First-principles data

LiLaSb2 (space group #129), element: Sb by r2SCAN, with a core hole → mean Sb 3d5/2 BE (with core hole) 526.95 eV, range of Sb 3d5/2 core-level binding energies across sites 1.04 eV